r2SCAN run on Pr2Cu5Al5 (Pmmm, orthorhombic) finished: ratio of the second-greatest to the greatest of the three principal plasma energies = 0.85, share of sunlight that a flat surface absorbs = 44 %, transmittance of daylight through a film 10 nm thick = 25.3 %, plasmonic quality −ε1/ε2 at 555 nm = 0.00, reflectance at 555 nm = 49 %, contrast of the reflectance between polarisations at 555 nm = 5 points
r2SCAN+rVV10 run on La2Y2O (P4/mmm, tetragonal) finished: ratio of the second-greatest to the greatest of the three principal plasma energies = 1, share of sunlight that a flat surface absorbs = 36 %, transmittance of daylight through a film 200 nm thick = 0.00 %, plasmonic quality −ε1/ε2 at 555 nm = 0.62, reflectance at 555 nm = 63 %, contrast of the reflectance between polarisations at 555 nm = 2 points
r2SCAN run on Rh2In5 (C2/m, monoclinic) finished: ratio of the second-greatest to the greatest of the three principal plasma energies = 0.79, share of sunlight that a flat surface absorbs = 41 %, plasmonic quality −ε1/ε2 at 1064 nm = 0.05, reflectance at 1064 nm = 63 %, contrast of the reflectance between polarisations at 1064 nm = 7 points
r2SCAN run on KPd2Pb2 (I4/mmm, tetragonal) finished: ratio of the second-greatest to the greatest of the three principal plasma energies = 1, share of sunlight that a flat surface absorbs = 47 %, transmittance of daylight through a film 10 nm thick = 31 %, plasmonic quality −ε1/ε2 at 633 nm = 0.08, reflectance at 633 nm = 53 %, contrast of the reflectance between polarisations at 633 nm = 6 points
r2SCAN run on Ca2Rh3Ga (R-3m, rhombohedral) finished: ratio of the second-greatest to the greatest of the three principal plasma energies = 0.84, share of sunlight that a flat surface absorbs = 37 %, transmittance of daylight through a film 200 nm thick = 0.00 %, plasmonic quality −ε1/ε2 at 555 nm = 0.47, reflectance at 555 nm = 64 %, contrast of the reflectance between polarisations at 555 nm = 2 points
r2SCAN run on Mg2Pd2Ga (Immm) finished: ratio of the second-greatest to the greatest of the three principal plasma energies = 0.72, share of sunlight that a flat surface absorbs = 32 %, transmittance of daylight through a film 10 nm thick = 51 %, plasmonic quality −ε1/ε2 at 633 nm = 1.16, reflectance at 633 nm = 60 %, contrast of the reflectance between polarisations at 633 nm = 58 points
r2SCAN run on NbB3 (C2/c) finished: ratio of the second-greatest to the greatest of the three principal plasma energies = 0.98, share of sunlight that a flat surface absorbs = 38 %, transmittance of daylight through a film 10 nm thick = 25 %, plasmonic quality −ε1/ε2 at 633 nm = 0.17, reflectance at 633 nm = 57 %, contrast of the reflectance between polarisations at 633 nm = 8 points
r2SCAN run on YZrB4 (P6/mmm, hexagonal) finished: ratio of the second-greatest to the greatest of the three principal plasma energies = 1, share of sunlight that a flat surface absorbs = 51 %, transmittance of daylight through a film 10 nm thick = 30 %, plasmonic quality −ε1/ε2 at 633 nm = 0.00, reflectance at 633 nm = 39 %, contrast of the reflectance between polarisations at 633 nm = 5 points